Computed values

## unsupported 4-cation-layer (101) slab cleaved from ferroelectric o-Hf₀.₅Zr₀.₅O₂ (Pca21), polar axis: c, ordering: alternate Hf/Zr planes, positive face: F⁻ added, negative face: O → F, count on each face: 1 per 37 Å² cell
r2SCAN+rVV10 results
remark: not checked against measurements
polar displacement in the film's middle as a share of the bulk's (along the bulk's direction): 113 %
polar displacement of the cations relative to the anions in the film's middle (in-plane magnitude): 0.238 Å
polar displacement of the cations relative to the anions in the film's middle (toward the positive face): 0.229 Å

## unsupported 7-cation-layer (100) slab cleaved from ferroelectric o-ZrO₂ (Pca21), polar axis [001], no adsorbates
r2SCAN+rVV10 results
remark: not checked against measurements
polar displacement in the film's middle as a share of the bulk's (along the bulk's direction): 84 %
polar displacement of the cations relative to the anions in the film's middle (in-plane magnitude): 0.242 Å
polar displacement of the cations relative to the anions in the film's middle (out-of-plane magnitude): 0.000 Å